Calculated properties

Zr3TiS8, neutral Zr vacancy (VZr) in a sheet, 36-atom cell / r2SCAN meta-GGA / electron affinity (EA) 5.45 eV
TaRuCu2(100) in #139, 3.6 Å film / HSE06 hybrid DFT / DOS near E_F (about ±0.2 eV) 0.466 states/eV per atom
Ba2GeTe5 in Cm, neutral Te vacancy (site 2 of 4), 32-atom cell / DFT (PBEsol) / DOS near E_F (about ±0.4 eV) 0.145 states/eV per atom
MoVSe2Te2 in #156, substitutional Sb on the Mo site (Sb_{Mo}), 1 in 4 / r2SCAN meta-GGA (remark: doubtful: it includes the strain energy of another functional's geometry) / energy of substitution 3.71 eV
MgAs2, (001) surface slab, about 8 Å thick, with Bi for the outermost As / r2SCAN-L / ionisation energy 4.28 eV
La2Au(001) in #62, 18.8 Å film / r2SCAN+SOC / work function 2.55 eV
Ir7Co in Fm-3m, Mn substituting for Co, 1 in 4 / HSE06 hybrid DFT / DOS near E_F (about ±0.4 eV) 0.577 states/eV per atom / spin polarisation near the Fermi level -1.35 % / highest spin moment of any atom 4.215 Bohr magnetons
Ti4NiAl7 in #71 / HSE06 hybrid DFT (remark: doubtful: it includes the strain energy of another functional's geometry) / formation energy -0.49 eV atom⁻¹